DFT results

We ran r2SCAN+rVV10 on the band of the scissor of CH2 bonded to C and Mo (one mode per cell) at the reacting site after the step O-MoCl4* + BEt3 → O-MoEtCl3* + BEt2Cl (earlier: MoCl5 binds at O-H and loses Cl as HCl) on hydroxylated (101) face of α-cristobalite SiO2 with 4.9 OH nm⁻² present as single silanols (computational cell 1.6 nm² in area) (remark: not checked against measurements; the product may have lower forms) and found that its infrared intensity (per cell, field normal to the surface) is 3.5 km/mol.
We ran PBEsol on the band of the twist of CH2 bonded to C and Ga (mixed with the rock of CH3 bonded to C; the lower in wavenumber of 2 such; one mode per cell) at the reacting site after the step O-H* + GaEt3 → O-GaEt2* + C2H6 on hydroxylated m-HfO2(-111) surface (OH coverage: 2.3 nm⁻² terminal, 2.3 nm⁻² bridging) (computational cell 1.3 nm² in area) (remark: not checked against measurements; the product may have lower forms) and found that its infrared intensity (per cell, field normal to the surface) is 0.3 km/mol.
We ran PBEsol on the band of the up-and-down vibration of H bonded to three Cu (one mode per cell) at the reacting site after the step aniline → NHPh* + H* (aniline dissociates at a bond to H) on clean Cu(111) surface (computational cell 0.9 nm² in area) (remark: not checked against measurements; the product may have lower forms) and found that its infrared intensity (per cell, field normal to the surface) is 0.8 km/mol.
We ran PBEsol on the band of the less bonded N-H stretch of hydrogen-bonded NH2 bonded to Hf and Si (one mode per cell) at the reacting site after the step N-HfCl3* + NH3 → N-HfCl2(NH2)* + HCl (earlier: HfCl4 binds at N-H and loses Cl as HCl) on (0001)-oriented β-Si3N4 with 6.0 NH2 and 6.0 NH surface species per nm² (computational cell 1.5 nm² in area) (remark: not checked against measurements; the product may have lower forms; rough, from few k-points) and found that its infrared intensity (per cell, summed over both in-plane directions) is 220 km/mol.